## In3AlSb2As2 (R3m), +2.4% biaxial strain in the (0001) plane, other dimensions held
MACE-MPA-0 (machine-learned potential) results
lowest optical phonon at the zone centre (negative if imaginary): 31.57 cm⁻¹

## Ir-Pt-Cu-Al compound Ir2PtCu2Al3 (No. 35)
r2SCAN results
volume: 13.5 Å³/atom

## HSF (No. 19)
DD-r2SCANH results
calculated band gap: 4.65 eV

## ScSbO4 (No. 13)
r2SCAN results
remark: without LO-TO splitting
highest zone-center phonon frequency: 762 cm-1

## lithium indium phosphide (LiInP) (No. 164)
PET-OMat-S (machine-learned potential) results
bulk modulus: 46 GPa

## barium lanthanum iridium germanide (BaLaIr2Ge2) (No. 99)
PBEsol results
bulk modulus: 52 GPa

## Zn4AlGa3O10 (Fmm2)
LDA results
remark: doubtful: it includes the strain energy of another functional's geometry
formation energy: -1.90 eV/atom

## Pb4SiGe3 (R3m)
PBEsol results
density of states within about 0.2 eV of the Fermi level: 0.394 states/eV per atom

## magnesium iron nickel carbide (MgFeNi2C) (No. 123), uniaxially strained by -1.5% along [100]
PBEsol+SOC results
density of states within about 0.2 eV of the Fermi level: 0.478 states/eV per atom
largest spin moment on one atom: 0.374 μB
largest orbital moment on one atom, in size: 0.035 μB

## magnesium telluride (MgTe) (No. 156)
PBEsol results
lowest optical phonon at the zone centre (negative if imaginary): 14.05 cm⁻¹
mean electronic relative permittivity: 5.605
long-wavelength refractive index (mean over directions): 2.367
birefringence (extraordinary less ordinary index): 0.005

## LaCN2Br (P21/m)
r2SCAN+rVV10 results
volume: 16.8 Å³/atom

## WTa (Fd-3m)
MS-B86bl results
remark: doubtful
mean Fermi velocity: 6.906 10⁵ m/s

## Sn2GePb5 (No. 6)
LDA results
density of states within about 0.2 eV of the Fermi level: 0.223 states/eV per atom

## C54 TiGe2 (No. 70), (001)-plane biaxial strain: -0.5%
HSE03 results
calculated band gap: 0.00 eV
measured: unstrained TiGe2 (Fddd): band gap = 0 eV (metallic, no gap)

## As4Se3Te3 (Cm), -1% biaxial strain in the (100) plane
PET-OMAD-S+D3(BJ) (machine-learned potential) results
energy relative to the unstrained cell: 1.255 meV/atom
mean in-plane stress, positive in tension: -0.823 GPa

## Hf-Pt-Al compound HfPtAl (No. 194)
PBEsol results
remark: without LO-TO splitting
highest zone-center phonon frequency: 333 cm-1